## CaPbO₂ (calcium lead oxide) [Pmma]
MACE-MPA-0 (machine-learned potential) results
lowest zone-center optical phonon frequency (negative if imaginary): 64.27 1/cm

## TaRuN₂ (tantalum ruthenium nitride) [P-6]
LAK results
remark: doubtful: it includes the strain energy of another functional's geometry
E_f: -0.41 eV per atom

## CoFe2Ni [P3m1], on the lattice of CoPd2Ni
r2SCAN meta-GGA results
density of states N(E) averaged over approximately E_F ± 0.2 eV: 1.035 states/eV per atom
average v_F: 2.430 10⁵ m/s
spin polarization near E_F: -73.10 %
largest single-site spin moment (m_max): 3.006 Bohr magnetons

## SnV₄Ge₅ (tin vanadium germanide) [Imm2], keeping the SnSi₄Ge₅ lattice
DFT-LDA results
magnetic moment: 0.00 Bohr magnetons per atom

## rock-salt VC [Fm-3m]
RPBE results
density of states N(E) averaged over approximately E_F ± 0.2 eV: 0.586 states/eV per atom
average v_F: 4.521 10⁵ m/s

## LaYAl2O6 [R32], -1% uniaxial strain along [0001]
DFT (PBE) results
mean transverse strain ε_trans: 0.181 %

## cubic BiF₃, initially P-43m
DFT (PBEsol) results
E_f: -2.20 eV per atom
measured: formation enthalpy -910.4 kJ/mol (cubic, 298 K)

## W₂GeSi₃ [Imma]
DFT (PBE) results
density of states N(E) averaged over approximately E_F ± 0.4 eV: 0.173 states/eV per atom

## LaScO₃ (lanthanum scandium oxide) [P3m1]
revTPSS results
remark: doubtful: it includes the strain energy of another functional's geometry
E_f: -3.35 eV per atom

## Sc₂InAl₂N₅ (scandium indium aluminum nitride) [R-3m], +2% strain applied along the [0001] axis
DFT (PBEsol) results
lattice parameter a: 3.079 Å
cell length c: 38.30 Å
density: 5.207 g/cm3
mean nearest-neighbor separation: 2.166 Å
shortest Sc–neighbor distance in the first coordination shell: 2.199 Å
maximum first-shell Sc–neighbour separation r_max: 2.224 Å

## CoMnO3 [R-3], -1.6% biaxial strain in the (0001) plane
DFT-LDA results
remark: not the ground state
magnetic moment: 1.19 Bohr magnetons per atom
measured: unstrained CoMnO3 (ilmenite, R-3): saturation moment per atom 0.14 μB (approximate, per formula unit)

## HFeS2 [Cmcm], at 6 GPa
SCAN results
remark: doubtful
density of states N(E) averaged over approximately E_F ± 0.2 eV: 0.621 states/eV per atom